With MEAM (force field), we obtain for Mn₃Co₂Ni₇ intermetallic [Pmmm] (under uniaxial strain of -0.75% in the [100] direction) an E_strain of 0.268 meV atom⁻¹ and a stress along the uniaxial loading direction (positive for tension) of -1.003 GPa.